We ran DFT (PBEsol) on perovskite SrTiO3 with 2 Ga for Ti and 1 O vacancy in 4 formula units (lowest arrangement found, stress-free, space group Amm2, pseudocubic axes a ≤ b ≤ c) (remark: the same calculation in r2SCAN+rVV10 missed its lab check; the cell is polar, so this may be a frozen ferroelectric's response; omits the quantum motion that keeps real SrTiO3 non-polar) and found that its soft-mode frequency along a is 70 cm-1, its soft-mode frequency along b is 83 cm-1, its soft-mode frequency along c is 110 cm-1, its soft-mode share of the ionic permittivity along a is 0.37, its soft-mode share of the ionic permittivity along b is 0.61 and its soft-mode share of the ionic permittivity along c is 0.39.
When a (001)-oriented TiO₂/ZrO₂ superlattice in the rutile structure (2/1 cation-plane sequence, zero-stress C2/c structure, ideal rutile axis convention, a ≤ b) is calculated with r²SCAN+rVV10 (remark: this method missed its lab check; the rutile cell can't hold a distortion that may lower it; its symmetry isn't settled; undoped rutile TiO2 comes out much too soft), the soft-mode frequency along a is 6 cm-1, the soft-mode frequency along b is 6 cm-1, the soft-mode frequency along c is 183 cm-1, the soft-mode share of the ionic permittivity along a is 0.16, the soft-mode share of the ionic permittivity along b is 0.16 and the soft-mode share of the ionic permittivity along c is 0.75.
When the RP-type layered perovskite Sr₂TiO₄ ((001) film at +2% biaxial strain, space group Fmm2, the ideal Ruddlesden-Popper cell's axes a ≤ b) is calculated with DFT (PBEsol) (remark: the same calculation in r2SCAN+rVV10 missed its lab check; functionals disagree on whether it's polar; the cell is polar, so this may be a frozen ferroelectric's response; r2SCAN+rVV10 missed a lab check of how strain shifts anatase's soft mode), the soft-mode frequency along a is 46 cm-1, the soft-mode frequency along b is 46 cm-1, the soft-mode frequency along c is 213 cm-1, the soft-mode share of the ionic permittivity along a is 0.69, the soft-mode share of the ionic permittivity along b is 0.69 and the soft-mode share of the ionic permittivity along c is 0.32.
We ran r²SCAN+rVV10 on a (100)-oriented TiO₂/SnO₂ superlattice in the rutile structure (1 and 1 cation planes in turn, stress-free, space group Cmm2, the ideal rutile cell's axes) (remark: this method missed its lab check; the cell is polar, so this may be a frozen ferroelectric's response; undoped rutile TiO2 comes out much too soft) and found that its soft-mode frequency along a is 247 cm-1, its soft-mode frequency along b is 247 cm-1, its soft-mode frequency along c is 124 cm-1, its soft-mode share of the ionic permittivity along a is 0.31, its soft-mode share of the ionic permittivity along b is 0.31 and its soft-mode share of the ionic permittivity along c is 0.63.
When anatase TiO2 with 2 Dy for Ti and 1 O vacancy in 8 formula units (lowest arrangement found, stress-free, space group P1, the ideal anatase cell's axes a ≤ b) is calculated with DFT-LDA (remark: the same calculation in r2SCAN+rVV10 missed its lab check; the anatase cell is probably only metastable; the anatase cell is partly reconstructed), the soft-mode frequency along a is 438 cm-1, the soft-mode frequency along b is 124 cm-1, the soft-mode frequency along c is 269 cm-1, the soft-mode share of the ionic permittivity along a is 0.14, the soft-mode share of the ionic permittivity along b is 0.20 and the soft-mode share of the ionic permittivity along c is 0.10.
We ran r²SCAN+rVV10 on Hf-doped BaTiO₃ perovskite (5 Hf replacing Ti per 8 f.u.) (one quasi-random cell, stress-free, space group Amm2, pseudocubic axes a ≤ b ≤ c) (remark: this method missed its lab check; the cell is polar, so this may be a frozen ferroelectric's response) and found that its soft-mode frequency along a is 167 cm-1, its soft-mode frequency along b is 156 cm-1, its soft-mode frequency along c is 156 cm-1, its soft-mode share of the ionic permittivity along a is 0.65, its soft-mode share of the ionic permittivity along b is 0.22 and its soft-mode share of the ionic permittivity along c is 0.22.
We ran DFT-LDA on BaTiO₃ (perovskite, 8 f.u.) with 1 Y-for-Ti and 1 Nb-for-Ti substitutions (stress-free monoclinic Cm phase, most stable ordering found, pseudocubic frame with a ≤ b ≤ c) (remark: the same calculation in r2SCAN+rVV10 missed its lab check; the cell is polar, so this may be a frozen ferroelectric's response) and found that its soft-mode frequency along a is 114 cm-1, its soft-mode frequency along b is 114 cm-1, its soft-mode frequency along c is 135 cm-1, its soft-mode share of the ionic permittivity along a is 0.22, its soft-mode share of the ionic permittivity along b is 0.22 and its soft-mode share of the ionic permittivity along c is 0.10.
When the RP-type layered perovskite Sr₃Ti₂O₇ ((001) film at -2% biaxial strain, space group Ccce, the ideal Ruddlesden-Popper cell's axes a ≤ b) is calculated with DFT (PBEsol) (remark: the same calculation in r2SCAN+rVV10 missed its lab check; r2SCAN+rVV10 missed a lab check of how strain shifts anatase's soft mode), the soft-mode frequency along a is 120 cm-1, the soft-mode frequency along b is 120 cm-1, the soft-mode frequency along c is 199 cm-1, the soft-mode share of the ionic permittivity along a is 0.12, the soft-mode share of the ionic permittivity along b is 0.12 and the soft-mode share of the ionic permittivity along c is 0.39.